DFT results

HCOOH* → HCO* + OH* on CH₃/Ru(0001) (CH₃ precoverage = 5.9 nm⁻²), 1.02 nm² surface supercell
functional: RPBE//rev-vdW-DF2
remark: an adsorbed state may be short-lived
reverse activation barrier from the separately adsorbed products: 0.81 eV

elementary step CH₃OH* + O* ⟶ CH₃O* + OH* on O-precovered Mo(110) at 10.7 O per nm², 1.12 nm² surface supercell
functional: optB88-vdW//rev-vdW-DF2
remark: the same calculation in rev-vdW-DF2 missed its lab check on clean surfaces' barriers; the layer rearranges into a lower form than its reference; the layer has a lower arrangement that the search missed; the layer rearranges into a higher form than its reference, and a lower one may exist
reverse activation barrier from the separately adsorbed products: 1.41 eV

Si₃H₈* → SiH₃SiHSiH₃* + H* on F-precovered, Si-terminated Mo₃Si(110) (14.8 F/nm²), 1.35 nm² surface supercell
functional: rev-vdW-DF2
remark: this method missed its lab check on clean surfaces' barriers; the surface itself rearranges; the layer rearranges into a lower form than its reference; counts from the reactant's rearranged layer; may include a further rebuilding of the surface
reverse activation barrier from the separately adsorbed products: 0.94 eV

H₂O₂* dissociation to OOH* and H* on the Ir(111) surface with 1.9 preadsorbed EtCp ligands per nm², 1.61 nm² surface supercell
functional: optB88-vdW//rev-vdW-DF2
remark: the same calculation in rev-vdW-DF2 missed its lab check on clean surfaces' barriers; an adsorbed state may be short-lived
reverse activation barrier from the separately adsorbed products: 0.49 eV